Calculations on a surface Cu atom (bonded to 9 Cu, and to O of the adsorbate; 0.1 Å above the adsorbate-free surface's top heavy atom; one of 3 alike) beside intact adsorbed Ti(OiPr)4 on pristine copper (111) substrate (coverage 0.67 per nm²) with r2SCAN+rVV10 yield a shortest Cu–Cu bond length of 2.53 Å, a largest bond length d(Cu–Cu) of 2.57 Å and a Cu–O bond length to the adsorbate of 2.22 Å.